Simulation summary

LDA on r²SCAN+rVV10 geometries gives a free-standing (-111) slab of monoclinic (P21/c) ZrO2 with 6 cation layers (bare, doped with 1 Al for Zr and 1 interstitial H per 44 Å² cell, dopants in the outermost cation layer) (remark: not checked against measurements) an energy of solution of aluminum from corundum and H2O, forming monoclinic ZrO2 of -0.159 eV per Al and a vacuum-level offset of the doped film minus that of the undoped film (dopant-side face relative to the opposite face) of -0.23 eV.

LAK on r²SCAN geometries predicts that an O atom (neighbours Ga at 1.81 Å (which has 4 O), Ga at 1.92 Å (3 O), In at 2.12 Å (5 O); 2.17 Å from the defect) at an O vacancy (charge 0; the missing O was bonded to 4 Ga; nearest metals Ga at 1.3 Å, Ga at 1.6 Å, Ga at 2.3 Å, Ga at 2.3 Å and Ga at 3.4 Å) in amorphous In-Ga oxide (In:Ga = 1:5) (remark: such values missed their lab check; a learned potential made the glass) has a C_Q (e²qQ/h) of ¹⁷O of 5.16 MHz and an asymmetry parameter of the nuclear quadrupole interaction of 0.13.

PBEsol on HSE06 geometries gives C on Si's site next to interstitial H in diamond cubic Si (space group Fd-3m) (charge 0, spin 1/2, about C3v symmetry, nucleus: Si with 1 H at 2.14 Å and 3 Si at 2.31 Å, with the most spin) a Voronoi spin population of the atom of 0.334 electrons.

PBEsol predicts that boron-doped wurtzite Al0.75Sc0.25N (8.33% of cation sites) ((0001) film, equibiaxial strain +1%, one SQS realization, cell contents Al32Sc12B4N48) (remark: the same calculation in r2SCAN+rVV10 missed its lab check) has an in-plane optical dielectric constant (perpendicular to c) of 5.35 and an ε∞,∥ of 5.60.

harmonic transition-state theory on r²SCAN+rVV10//rev-vdW-DF2 predicts that the reaction Ru(chd)(CO)3* + O* → Ru(CO)3* + cyclo[CH(O)CH2CH2CHCHCH]* on Ru(0001) precovered with 7.5 O per nm² (1.59 nm² cell, chd: 1,3-cyclohexadiene) (remark: the same calculation in rev-vdW-DF2 missed its lab check on clean surfaces' barriers; the barrier may be too high, as the path starts above the reactants' lowest state; only an estimate, as no saddle converged; may be too fast, as any rise to the separated fragments isn't counted) has a common logarithm of the rate constant of the forward reaction in s⁻¹ per site, at 200 °C and unit coverages of -23.9, a common logarithm of the rate constant of the forward reaction in s⁻¹ per site, at 300 °C and unit coverages of -17.0 and a common logarithm of the rate constant of the forward reaction in s⁻¹ per site, at 400 °C and unit coverages of -12.1.

r2SCAN gives erbium-doped wurtzite GaN (25% of cation sites) (unstressed single-domain crystal, disorder represented by a single Ga36Er12N48 quasirandom cell) (remark: not checked against measurements) a piezoelectric stress constant e33 of 1.50 C m⁻², a piezoelectric stress constant e31 of -0.57 C m⁻², a piezoelectric stress constant e15 of -0.29 C m⁻² and an effective piezoelectric stress coefficient e31,f of a clamped film of -1.24 C m⁻².

r2SCAN predicts that an O atom (bonded to 3 In and 1 Zn; 3.01 Å from the defect) at an O vacancy holding two H (charge +2; as one H on metal and a hydroxyl; the missing O was bonded to 2 In and 1 Ga; nearest metals In at 2.1 Å, In at 2.4 Å, Ga at 2.4 Å, Ga at 3.2 Å and Zn at 3.5 Å) in a-InGaZnO (In:Ga:Zn = 3:1:2) (remark: such values missed their lab check; a learned potential made the glass) has a C_Q (e²qQ/h) of ¹⁷O of -2.59 MHz and an asymmetry parameter of the nuclear quadrupole interaction of 0.27.

r²SCAN ΔSCF on r²SCAN+rVV10 geometries gives a C atom (bonded to 3 H and C; C-C 1.54 Å) of intact adsorbed GaEt3 on InGaZnO4 (amorphous, bare surface) (θ = 0.86 nm⁻²) (remark: its lab check passed, but had no case like this; one small patch, and a learned potential made the glass; partly dissociated, with a bond stretched by over 18%; at best metastable, as a reacted form is lower) a binding energy Eb of the carbon 1s level with respect to the vacuum level of the surface without adsorbates (calibrated to one measured line) of 290.93 eV.

r²SCAN+rVV10//rev-vdW-DF2 gives the reaction Al(CH3CH(CH2)CH3)3F* + RuF4* → Al(CH3CH(CH2)CH3)2F* + Ru(CH3CH(CH2)CH3)F4* on Al-terminated RuAl(100) (remark: this method puts whole depositions too far uphill) an energy change of the surface reaction, each species adsorbed on its own of -0.08 eV.

HSE06+rVV10 on r²SCAN+rVV10 geometries gives Bi (single atom) / free-standing pristine 1L 1T-PtS2 (adsorption configuration, supercell of 48 atoms excluding the adatom) a HOMO energy relative to the vacuum level on the atom's side of -5.59 eV and an absolute LUMO level on the vacuum scale, atom side of -4.60 eV.

r²SCAN+rVV10//rev-vdW-DF2 gives Ir(MeCp) adsorbed on Ir(111) precovered with 5.0 O per nm² (surface cell area 1.61 nm²) (remark: the same calculation in rev-vdW-DF2 missed its lab check on clean surfaces) an E_form (ref. Ir(s), CH4(g), H2(g)) of 5.89 eV.

rev-vdW-DF2 gives the reaction Co(tmeda)Cl2(g) + 3 SiH2Cl2(g) → CoSi2(s) + tmeda(g) + SiCl2(g) + 6 HCl(g) (tmeda: tetramethylethylenediamine) (remark: this method missed its lab check, putting depositions too far uphill) a reaction energy (electronic) of 3.37 eV, a reaction free energy ΔG(T = 200 °C, pi = 1 bar for each gas) of 0.72 eV, a reaction free energy ΔG(T = 300 °C, pi = 1 bar for each gas) of 0.22 eV and a reaction free energy ΔG(T = 400 °C, pi = 1 bar for each gas) of -0.29 eV.

r²SCAN-D4/SMD//B3LYP-D4 with no outer waters and a literature proton hydration energy gives the acid dissociation [Zr(C2H3O2)(OH)3(H2O)2] ⇌ [Zr(C2H3O2)(OH)4(H2O)]⁻ + H⁺ in water (ligand, in any protonation state: acetate) (remark: the same calculation in ωB97M-V/SMD missed its lab check; the method's mean absolute error on like measurements is 4.0 log units) a dissociation constant (pKa, 25 °C) of 7.7.

r²SCAN+rVV10 gives the reaction AsH3(g) → AsH2* + H* (dissociative adsorption; AsH2 goes to the In atom and H to the P atom) at the two atoms of one dimer (bare In and bare P) on InP (001) (clean, 2x4 mixed-dimer reconstruction) (2.77 nm² surface cell) a d(As–In) at the TS (bond formed) of 2.74 angstrom, a d(H–P) at the TS (bond formed) of 1.81 angstrom, a TS bond length of the As–H bond that is cleaved of 1.75 angstrom and a lower-bound estimate of the transition structure's imaginary frequency of 867 cm⁻¹.

ωB97M-V//ωB97X-D3(BJ) gives the gas-phase dissociation Mo(CO)3(PMe3)⁻ → Mo(CO)2(PMe3)⁻ + CO (remark: not checked against measurements) a dissociation energy at 0 K of 1.98 eV.

HSE06 predicts that interstitial W in zinc-blende ZnSe (space group F-43m) (remark: a lower state may be missing; a further charge may be stable; this method missed its lab check) has a highest thermodynamically stable charge state of 3 e and a lowest value of q among the stable charge states of 0.00 e.

r²SCAN-D4/SMD//B3LYP-D4 predicts that the hydrolytic scission of the Si–N linkage of Si(OH)3-N(SiH3)2, a molecular model of silicon nitride, facilitated by F⁻ in aqueous medium (3 more waters included explicitly, 1 mol dm⁻³ etchant, proceeds directly with no adduct) (remark: this method missed its lab check; the change with temperature is unreliable; ωB97M-V's Si-N barriers are far below those from measured etch rates) has a base-10 logarithm of the per-bond Eyring rate in s⁻¹ at 80 °C and an etchant concentration of 1 mol L⁻¹ of -1.5.

r2SCAN predicts that an In atom (neighbours O at 2.11, 2.15, 2.26, 2.31 and 2.38 Å; nearest metal Zn at 2.92 Å; 5.19 Å from the defect) with the most spin in its sphere at an O vacancy holding one H (charge 0; as H on metal; the missing O was bonded to 2 In and 2 Zn; nearest metals In at 2.0 Å, Zn at 2.1 Å, In at 2.2 Å, Zn at 2.3 Å and Zn at 3.0 Å) in amorphous In-Zn-O with In:Zn = 1:1 (remark: a learned potential made the glass; it may ionize in a larger cell; this form is never the stable one in HSE06) has an integrated s spin density within the atom's PAW sphere of 0.063 electrons, a p-electron spin moment of the atom within its PAW sphere of 0.057 electrons and a d contribution to the atomic spin moment inside the PAW sphere of 0.012 electrons.

detailed balance with unit sticking on r²SCAN+rVV10//rev-vdW-DF2 gives Hacac adsorbed on Si-terminated PtSi(011) (axes b < a < c) (Hacac: acetylacetone (enol)) (remark: the same calculation in rev-vdW-DF2 missed its lab check on binding energies) a common logarithm of the desorption rate coefficient k_des in s⁻¹ at 200 °C of -6.1, a common logarithm of the desorption rate coefficient k_des in s⁻¹ at 300 °C of -1.8 and a common logarithm of the desorption rate coefficient k_des in s⁻¹ at 400 °C of 1.2.

PBEsol gives a Se_N center in beta-Si3N4 (N 2c site on the threefold axis, +1 charge state) (remark: its small supercell probably lowers the symmetry) a selenium–silicon distance for the 3 closest silicon neighbors of 2.19 angstrom and a longitudinal force constant ΦL(Se–Si) for the 3 Si atoms nearest to Se of 12.6 eV/Å².

scalar-relativistic PBE0 predicts that an isolated neutral Na–P atom pair (lowest electronic state found, relative to the separated-atom limit) (remark: not checked against measurements) has a V(r = 2.4 Å) of -1.187 eV.

PBE0-D3(BJ)//ωB97X-D3(BJ) gives the gas-phase dissociative ionization e⁻ + NiCl2(thf) → NiCl(thf) + Cl⁺ + 2 e⁻ (thf: tetrahydrofuran) (remark: not checked against measurements; the double hybrid and the other functionals disagree) a thermodynamic threshold (T = 0 K) of 16.38 eV.

r2SCAN predicts that a free-standing 1.12 nm thick (10-10) film of MoP (space group P-6m2) (8 atomic layers, unlike faces with the top one P-terminated, 300 K, current along [0001], by projection on atomic spheres) has a G_layer/G_total (ballistic, layer 7 from the top, P) of 1.6 % and a G_layer/G_total (ballistic, layer 8 from the top, Mo) of 26.6 %.

r²SCAN+rVV10 predicts that SiH2Cl2 adsorbed on the bare (100) facet of Cu (coverage 0.99 per nm², reacted: split into SiH2Cl (on Cu) and Cl (on Cu), 1 Si-Cl bond opened) (remark: this method missed its lab check; other products may be lower) has an E_ads for reactive adsorption from the gas phase (negative if exothermic) of -1.81 eV.

PBEsol on HSE06 geometries gives a La_Hf center in m-HfO2 (charge +1, spin 1, about C1 symmetry, nucleus: O with 2 Hf at 2.04 to 2.22 Å, 1 O at 2.29 Å and 1 La at 2.34 Å, with the most spin, mean of 2 alike) (remark: a lower, rearranged state exists) an isotropic ¹⁷O HFCC of -17.9 MHz, a ¹⁷O dipolar hyperfine coupling T (A∥ = a_iso + 2T) of -31.9 MHz, a nuclear quadrupole coupling constant of ¹⁷O of -6.30 MHz and a Voronoi spin population of the atom of 0.407 electrons.

PBE0-D3(BJ)//ωB97X-D3(BJ) predicts that the gas-phase silylation GeCl4 + SiHCl3 → GeCl3SiCl3 + HCl (remark: not checked against measurements) has a ΔrH(298 K) of 38.0 kJ/mol.

scalar-relativistic CCSD(T) gives an isolated neutral P–Sn atom pair (lowest electronic state found, relative to the separated-atom limit) (remark: not checked against measurements) a V(r = 0.25 Å) of 8008.7 eV, a V(r = 0.3 Å) of 5344.2 eV, a V(r = 0.35 Å) of 3700.4 eV, a V(r = 0.4 Å) of 2599.5 eV, a V(r = 0.45 Å) of 1876.0 eV and a V(r = 0.5 Å) of 1389.8 eV.

RPBE//r²SCAN+rVV10 gives the reaction O-H* + WCl5 → O-WCl4* + HCl (first ligand exchange) on α-cristobalite SiO2(101) with 4.9 single silanols per nm² (1.63 nm² cell) (remark: r2SCAN+rVV10 missed its lab check on barriers; a higher saddle may lie on the way; no saddle was found) an activation energy relative to the initial point of the path of -0.18 eV and an energetic span of the reaction path, desorption included (largest rise from any state to a later one) of 0.20 eV.

r²SCAN+rVV10//rev-vdW-DF2 predicts that the reaction CH2N* → CH2* + N* on Mo(110) (remark: not checked against measurements) has an energy change of the surface reaction, each species adsorbed on its own of -0.74 eV.

rev-vdW-DF2 gives CH3NH on Si-terminated tetragonal MoSi2(112) a shortest adsorbate-to-substrate N–Si bond distance of 1.72 angstrom, a r(C–H) within the adsorbate of 1.10 angstrom, a r(C–N) within the adsorbate of 1.46 angstrom and a r(N–H) within the adsorbate of 1.02 angstrom.

LAK on r²SCAN geometries gives a Ga atom (bonded to 4 O; 2.46 Å from the defect) at interstitial H (charge -1; as a hydroxyl; nearest metals Ga at 2.4 Å, Ga at 2.4 Å, Ga at 2.5 Å, In at 2.7 Å and In at 2.9 Å) in amorphous In-Ga-Zn oxide (In:Ga:Zn = 1:4:1) (remark: such values missed their lab check; a learned potential made the glass; metals trap two of the electrons, and in HSE06 such forms are almost never as stable as charge +1; includes a lasting rearrangement of the glass; the sign means little, as η is near 1) a ⁷¹Ga NMR quadrupolar coupling parameter C_Q of 14.7 MHz.

rev-vdW-DF2 predicts that TiCp adsorbed on Si-terminated C54-TiSi2(111) (remark: this method missed its lab check) has an E_form (ref. Ti(s), CH4(g), H2(g)) of 3.11 eV.